Compound & Symmetry & System & Theory & Remark & Result & experimental value \\
\hline
C₆Cl₄S₄ & P2₁/c, monoclinic & -1.2% uniaxial strain along [001] & r²SCAN+D3(BJ) & - & volume 19.9 Å³/atom & - \\
InGa₂Al₂P₅ & C222₁, orthorhombic & - & HSE12s & - & theoretical smallest direct gap 2.267 eV & - \\
C4H8N3O4P & P1 & - & RPA@r²SCAN & - & formation energy -0.61 eV/atom & - \\
MgHg₃STe₃ & R3m, rhombohedral & - & LDA & - & volume 31.1 Å³/atom & - \\
Hf₃ZrSe₃Te₅ & P3m1, trigonal & - & HSE06+D3(BJ) & - & theoretical band gap 0.00 eV & - \\
ScAgCu₂F₈ & I4̄, tetragonal & +3.6% biaxial strain in the (001) plane & HSE & - & lattice constant a 5.548 Å; lattice constant c 10.03 Å; density 4.648 g/cm³; mean distance to the nearest neighbour 1.989 Å; shortest distance from Sc to its first shell of neighbours 2.141 Å; longest distance from Sc to its first shell of neighbours 2.218 Å & - \\
Ru₄CoPtAl₆ & P4/mmm, tetragonal & - & SCAN & - & theoretical band gap 0.00 eV & - \\
Ti₂WGe₂ & P4/mbm, tetragonal & - & PET-OMat-S (machine-learned potential) & - & volume 15.7 Å³/atom & - \\
Ti₃PtS₄Te₄ & P2/m, monoclinic & - & r²SCAN+rVV10 & doubtful: the result may have an error that comes from the set-up or the analysis & mean distance from the Ti site to its first shell of neighbours 2.574 Å & - \\
CdGa₄Sb₄Se & R3m, rhombohedral & +1.6% biaxial strain in the (0001) plane & r²SCAN & - & energy relative to the unstrained cell 4.973 meV/atom; mean in-plane stress, positive in tension 1.771 GPa & - \\
MgTaRu₂ & P4/mmm, tetragonal & - & WC & - & density of states within about 0.2 eV of the Fermi level 0.558 states/eV per atom; mean Fermi velocity 4.678 10⁵ m/s & - \\
Ti₂WMoCo₈ & P3m1, trigonal & at 1.5 GPa & GGA-PBEsol & - & change in volume -0.603 % & - \\
Au₃InBi & P3m1, trigonal & +3% biaxial strain in the (0001) plane, other dimensions held & OFR2 & - & theoretical band gap 0.00 eV & - \\
Pb2MgSe3 & Immm & +2% biaxial strain in the (001) plane & EV93 & - & hole mass (harmonic mean over directions) 0.242 m_e & - \\
Y2SiO5 & Pnma & - & r²SCAN & - & lattice constant a 8.825 Å; lattice constant b 6.797 Å; lattice constant c 7.969 Å; density 3.973 g/cm³; mean distance to the nearest neighbour 1.823 Å & Y2SiO5 (C2/c): density = 4.44 g/cm³ (single crystal, X-ray density, X-ray diffraction) \\
Cu₆S₅Se & R3m, rhombohedral & - & GGA-PBEsol & - & volume 17.2 Å³/atom & - \\